{"compound": "ScTaCl8", "space_group": "P2", "method": "DFT (LDA)", "formation energy per atom [eV/atom]": -1.80}
{"compound": "Nb2AsP", "space_group": "Imm2", "method": "WC", "remark": "doubtful: it includes the strain energy of another functional's geometry", "formation energy per atom [eV/atom]": -0.89}